Calculated properties

V5Al in Cmmm, no. 65, under 10 GPa pressure by DFT (r2SCAN) => softest optical mode frequency at q = 0 (negative if unstable) 158.9 cm-1
BaCaHgSb2 in Cmc21, no. 36 by r2SCAN+SOC (remark: doubtful: the gap is so narrow that the bands may be inverted) => harmonic average of the effective mass of holes over crystal directions 0.140 m0
Nb4Mo in I4/m, no. 87 by PET-OMAD-S (machine-learned potential) => elastic stiffness coefficient c44 30.92 GPa, isotropic Poisson ratio (VRH) 0.386, polycrystalline longitudinal sound velocity 4.933 km/s, aggregate shear-wave velocity VS 2.124 km/s, θD^el 277.5 K
Pd3In in R-3m, no. 166 by hybrid DFT (HSE06) => near-Fermi-level density of states (DOS, window half-width ≈ 0.4 eV) 0.542 states/eV per atom, highest Gamma-point phonon wavenumber of the calculated cell 192.4 cm-1
PNbO4 in Cmcm, no. 63 by hybrid DFT (HSE06) => formation energy per atom -2.12 eV/atom
ordered Cd0.5Zn0.5S0.75Se0.25 in R3m, no. 160 by DFT-PBEsol => theoretical minimum vertical band gap 1.080 eV
Rb2LaAgI6 in P-3m1, no. 164 by DFT-PBEsol (remark: without LO-TO splitting) => highest-frequency Γ mode without LO–TO splitting 152 cm-1
CaLaZn4 in F-43m, no. 216 by DFT-PBEsol => near-Fermi-level density of states (DOS, window half-width ≈ 0.2 eV) 0.513 states/eV per atom, GH 33.97 GPa, VRH Young's modulus 85.62 GPa, elastic stiffness coefficient c11 98.67 GPa, elastic stiffness coefficient c12 39.98 GPa, elastic stiffness coefficient c44 37.45 GPa